Computed values

[harmonic transition-state theory on rev-vdW-DF2] elementary step Al(CH3CH(CH2)CH3)3* + TiF4* → Al(CH3CH(CH2)CH3)3F* + TiF3* over Al3Ti(110) with Al termination (remark: this method missed its lab check on barriers; the saddle is only one stage's, and another may be higher; DFT didn't follow the whole path): log10 of the forward rate constant in s⁻¹ (200 °C, per site at unit coverages) = -1.2, log10 of the forward rate constant in s⁻¹ (300 °C, per site at unit coverages) = 1.4, log10 of the forward rate constant in s⁻¹ (400 °C, per site at unit coverages) = 3.2, log10 of the backward rate constant in s⁻¹ (300 °C, per site at unit coverages) = 3.1
[CCSD(T)//ωB97X-D3(BJ)] gas-phase dissociative electron attachment e⁻ + GeMeI2 → GeI2 + CH3⁻ (remark: not checked against measurements): thermochemical threshold energy at 0 K = 1.37 eV
[r2SCAN+rVV10] (0001)-oriented β-Si3N4 covered by NH2 and NH species at respective areal densities of 6.0 and 6.0 per nm², etch step (*N)2SnF2 + HF(g) → (*N)SnF3···*NH (HF adding across the Sn-N back bond; once the site has reacted with 1 HF; Sn in place of the reacting Si atom; the site also has a dative bond to *NH2), 1.50 nm² cell: Sn-F distance at the transition state (a bond that the reaction forms) = 2.56 Å, N-H distance at the transition state (a bond that the reaction forms) = 1.31 Å, F-H distance at the transition state (a bond that the reaction breaks) = 1.13 Å, lower bound on the transition state's imaginary frequency = 272 cm-1
[r2SCAN+rVV10] antipolar o-ZrO2 (Pbca) with Ce substituted at 6.25% of the cation sites, clamped to the polar phase's (001) plane at -1% biaxial strain, in its own lowest orientation, one quasi-random Zr30Ce2O64 cell (remark: not checked against measurements): energy relative to the polar Pca21 film = -14.9 meV per formula unit
[scalar-relativistic r2SCAN] isolated system of one neutral rhodium atom and one neutral osmium atom, lowest electronic state found, the interaction energy over the bare nuclei's repulsion (remark: not checked against measurements): screening function (0.4 Å apart) = 0.0627, screening function (0.45 Å apart) = 0.0488, screening function (0.5 Å apart) = 0.0384, screening function (0.6 Å apart) = 0.0249, screening function (0.7 Å apart) = 0.0166, screening function (0.8 Å apart) = 0.0110
[r2SCAN+rVV10 on rev-vdW-DF2 geometries] unmodified tungsten (110), ordered monolayer of the phosphonic acid C6H6F9O3P (R-PO(OH)2 → RPO3H* + ½ H2, R = 1H,1H,2H,2H-perfluorohexyl), 2.36 molecules per nm², 1 per cell (remark: this kind of calculation missed its lab check; such changes were mostly too negative): change in work function on coating = -1.83 eV
[PBEsol ΔSCF on r2SCAN+rVV10 geometries] bare C54-TiSi2(001), C atom (bonded to 2 O and C, and to Si of the surface) of intact adsorbed CF3COOH, coverage 0.64 per nm² (remark: not checked against measurements; the thin slab distorts; the surface is metastable, as it has a lower form): core-level C 1s binding-energy shift (relative to C bonded to 2 O and C in gaseous CF3COOH, after adding the adsorbate-free surface's work function) = -4.69 eV
[HSE06-D3(BJ)//r2SCAN+rVV10] non-crystalline HfO2 with 6.7 F atoms per square nanometre, reaction Hf* + 4 F* + HBr(g) → Hf vacancy + HfF3Br(g) + HF(g) at a top Hf atom (originally bonded to 5 F and 1 O), 1.19 nm² cell (remark: r2SCAN+rVV10 missed its lab check on which materials etch; one patch of a glass that a learned potential made; the surface is metastable, as it has a lower form): overall reaction energy per atom removed = 4.09 eV
[transition-state theory on r2SCAN+rVV10] Si(100)-(2×1):H (one H per dimer atom), reaction Si-H* + ZrCl4 → Si-Cl* + ZrHCl3 (ligand's swap with surface hydrogen), 1.18 nm² cell (remark: not checked against measurements; the products lie above the transition state): log10 of the rate constant of crossing the barrier in s⁻¹ (from the adsorbed state, 300 °C) = 2.2, log10 of the rate constant of crossing the barrier in s⁻¹ (from the adsorbed state, 400 °C) = 3.6
[r²SCAN] Sb occupying an interfacial Si site in the coincidence-matched Si-terminated CoSi2(111)/Ru(0001) heterostructure, one solute atom per 0.86 nm², matched at 7:13 surface cells, rotated by 5.2°, Ru strained by 2% and 2% (remark: not checked against measurements; an idealized interface, with no sites tried inside the Ru): segregation energy from a substitutional site in bulk CoSi2 (negative if bound) (most stable site) = -0.31 eV
[transition-state theory with Eckart tunneling on PW6B95-D3(BJ)//ωB97X-D3(BJ)] the gas-phase reaction Mo(MeCp)(CO)2(NO) + C6H5OH → Mo(OC6H5)(CO)2(NO) + MeCpH, second reactant: a molecular model of a phenolic hydroxyl; surface modeled: an oxidised carbon mask, or a resist; MeCpH: 1-methylcyclopentadiene (remark: not checked against measurements): log10 of the rate constant in cm³ molecule⁻¹ s⁻¹ (100 °C, high-pressure limit) = -32.6, log10 of the rate constant in cm³ molecule⁻¹ s⁻¹ (200 °C, high-pressure limit) = -29.0, log10 of the rate constant in cm³ molecule⁻¹ s⁻¹ (300 °C, high-pressure limit) = -26.7, log10 of the rate constant in cm³ molecule⁻¹ s⁻¹ (400 °C, high-pressure limit) = -25.1
[scalar-relativistic CCSD(T)] isolated system of one neutral fluorine atom and one neutral vanadium atom, lowest electronic state found, head-on collision, by centre-of-mass energy (remark: not checked against measurements; less sure, as one determinant describes the pair poorly): distance of closest approach (at 3000 eV) = 0.2367 Å
[RPBE] Pt2Si (I4/mmm), N interstitial defect (remark: not checked against measurements): formation energy relative to that of N's most stable site (extreme Pt-rich limit, where a native defect costs no energy) = 0.10 eV, formation energy relative to that of N's most stable site (extreme Si-rich limit, where a native defect costs no energy) = 1.49 eV, formation energy relative to that of N's most stable site (chemical potentials midway between their two extremes) = 0.79 eV
[LAK on r2SCAN geometries] a-In–Ga–Zn–O with cation ratio In:Ga:Zn = 1:3:6, Ga atom (bonded to 4 O; 3.37 Å from the defect) at interstitial H (charge -1; as a hydroxyl; nearest metals Ga at 2.3 Å, Zn at 2.4 Å, Zn at 2.5 Å, Zn at 2.6 Å and Zn at 2.6 Å) (remark: such values missed their lab check; a learned potential made the glass; metals trap two of the electrons, and in HSE06 such forms are almost never as stable as charge +1; includes a lasting rearrangement of the glass): quadrupole coupling C_Q of ⁷¹Ga = -12.6 MHz
[rev-vdW-DF2] Al(N(CH3)2)2Cp adsorbed on the Al/Co-terminated CoAl(110) surface (remark: this method missed its lab check on binding energies; the program warned about an electronic state): harmonic free energy of adsorption at 10 Pa (200 °C) = -1.76 eV, harmonic free energy of adsorption at 10 Pa (300 °C) = -1.41 eV, harmonic free energy of adsorption at 10 Pa (400 °C) = -1.06 eV
[ωB97X-D3(BJ)] gaseous Ga(SH)3, name: tris(sulfanyl)gallium: Ga-S distance (center to ligand) = 2.184 Å, S-Ga-S angle = 120 degrees
[PBEsol on HSE06 geometries] corundum (Al2O3), complex of a Si-on-Al substitution and a vacancy on the Al sublattice, charge -1, spin 1/2, about C1 symmetry, nucleus: Al with 6 O at 1.91 to 1.93 Å, part of the defect, 3.75 Å from the atom with the most spin: quadrupole coupling eQVzz/h of ²⁷Al = 3.58 MHz, net spin on the atom (in its Voronoi cell) = 0.000 electrons
[optB88-vdW//rev-vdW-DF2] reaction H2* → 2 H* on Si-terminated tetragonal MoSi2(112) precovered with 16.9 F per nm², 1.24 nm² cell (remark: the same calculation in rev-vdW-DF2 missed its lab check on clean surfaces' barriers; the barrier may be too high, as the path starts above the reactants' lowest state; the surface itself rearranges; the layer rearranges into a higher form than its reference, and a lower one may exist; may include a further rebuilding of the surface; the saddle is mainly another motion than the bond's breaking; it binds differently on the clean surface): energy of the transition state less that on the clean surface, both relative to the gas = 0.49 eV
[RPBE on rescaled PBEsol geometries] Pt (Fm-3m), unsupported (100) film with a thickness of 1.18 nm, made, 6 atomic layers: density of states at the Fermi level = 2.17 states/(eV atom)
[rev-vdW-DF2//r2SCAN+rVV10] amorphous SiO2 with 4.1 OH per nm², reaction [C2H3O2]* + Hf(NEtMe)4 → NEtMe* + [C2H3O2]Hf(NEtMe)3 (Hf(NEtMe)4 = tetrakis(ethylmethylamido)hafnium) at a full inhibitor layer of acetic acid (bound by AcOH + OH* → C2H3O2* + H2O; 3.4 per nm²), 1.45 nm² cell (remark: not checked against measurements; one patch of a glass that a learned potential made; the slab has a lower form): reaction energy (from the separated reactants to the adsorbed products) = -1.29 eV, reaction energy (from the separated reactants to the separated products) = -0.61 eV
[a mean-field microkinetic model on r2SCAN+rVV10//rev-vdW-DF2 (worse than guessing on published processes)] Ir thermal ALD on Ir(111) with Ir(Me-amd)(CO)2 precursor and O3 co-reactant, doses: 10 Pa for 2 s then 100 Pa for 10 s, with 5 s purges, Me-amd: N,N'-dimethylacetamidinate (remark: this model missed its lab check; the model has no sink for the precursor's carbon, so any that stays limits growth; saturation is unsure, as dense layers rebuild the surface; self-limited growth): net Ir growth per cycle (300 °C) = 11 atoms/nm²
[rev-vdW-DF2 on r2SCAN+rVV10 geometries] a-SiCN:H with 39 at.% H (modeled as Si36N22C28H54), reaction Si-CH3 + NH3 → Si-NH2 + CH4 of one molecule with one Si-CH3 bond, at one 1.85 Å bond picked for a low product, with the attacked Si bonded to 2 N and 2 C, and the leaving C to 3 H and 1 Si at angles of 108°, 110° and 114° to the bond (remark: not checked against measurements; the glass is a bond-switching model): energy of the molecule beside the bond before it reacts (relative to the free gas and the empty glass) = -0.22 eV
[r2SCAN+rVV10//rev-vdW-DF2] CpH adsorbed on Al-terminated θ-CuAl2(001) (remark: the same calculation in rev-vdW-DF2 missed its lab check): adsorption energy (negative if bound) = -1.73 eV, formation energy (against CH4(g) and H2(g)) = 5.04 eV
[rev-vdW-DF2] MoF_ads + H_ads -> Mo_ads + HF_ads on Mo3Si(110) (Si-terminated) (remark: this method puts whole depositions too far uphill): reaction energy (each species adsorbed separately) = 1.50 eV
[rev-vdW-DF2] Cu_6 on graphene, unreacted with the surface (remark: the same calculation in r2SCAN+rVV10 missed its lab check; the flat form may be barely stable, or a saddle; the flat form isn't level): energy of the heaped or upright form less the flat-lying form = -0.16 eV
[ωB97M-V//ωB97X-D3(BJ)] the gas-phase dissociative electron attachment e⁻ + SiH2(NH2)2 → SiH2(NH2) + NH2⁻ (remark: not checked against measurements): thermochemical threshold energy at 0 K = 3.93 eV
[r²SCAN] a-In–Ga–Zn–O with cation ratio In:Ga:Zn = 10:1:1, O atom (bonded to 3 In and 1 Zn; 2.44 Å from the defect) at interstitial H (charge +1; as a hydroxyl; nearest metals Zn at 2.2 Å, In at 2.5 Å, In at 2.6 Å, In at 2.7 Å and In at 2.9 Å) (remark: not checked against measurements; a learned potential made the glass; without the cell's charged background, about 0.2 eV higher per unit of positive charge; with the core hole its sign may differ): initial-state O 1s binding-energy shift (relative to its element's mean in the defect-free film) = -0.55 eV, initial-state O 1s binding-energy shift (relative to the same atom without the defect) = 0.01 eV
[ωB97X-D3(BJ)] gas-phase ligand-exchange TS for Rh(CH2CHCH2)(CO)2 + AlCl3 → RhCl(CO)2 + Al(CH2CHCH2)Cl2, singlet path, step 1 of 2: Al-C distance (bond that the reaction forms) = 2.09 Å, Al-C Mayer bond order (bond that the reaction forms) = 0.67
[r²SCAN] charge-compensated Gd/Ga co-doped polar orthorhombic Hf0.5Zr0.5O2 (Pca2_1) with Gd on 6.25% and Ga on 6.25% of cation sites and vacancies on 3.12% of O sites, stress-free, one quasi-random Hf14Zr14Gd2Ga2O62 cell, single domain, axis 1 the long one and 3 along the polarization as counted from fluorite (remark: not checked against measurements): elastic constant C44 = 74 GPa, elastic constant C55 = 62 GPa, elastic constant C66 = 100 GPa
[CCSD(T)//PBE0-D3(BJ)] gas-phase reaction HfF4(PH3) → HfF4 + PH3 (remark: not checked against measurements): bond dissociation enthalpy at 298 K = 39.2 kJ/mol
[r2SCAN with semicore states] a-In–Ga–Zn–O with cation ratio In:Ga:Zn = 1:3:2, 12 In atoms, defect-free, quenched sample 3 (remark: such values missed their lab check, which had only other elements; a learned potential made the glass): mean size of the quadrupole coupling C_Q of ¹¹⁵In (over all) = 194 MHz, mean size of the quadrupole coupling C_Q of ¹¹⁵In (over the 6 bonded to 5 O) = 215 MHz, mean size of the quadrupole coupling C_Q of ¹¹⁵In (over the 6 bonded to 6 O) = 173 MHz
[a collision-limit estimate on CCSD(T)//PBE0-D3(BJ)] gas-phase reaction W(vinyl)Cl5 → WCl5 + vinyl (remark: not checked against measurements; spin-orbit coupling is treated only roughly): log10 of an upper bound on the high-pressure rate constant in s⁻¹ (200 °C) = 4.2, log10 of an upper bound on the high-pressure rate constant in s⁻¹ (300 °C) = 6.7, log10 of an upper bound on the high-pressure rate constant in s⁻¹ (400 °C) = 8.5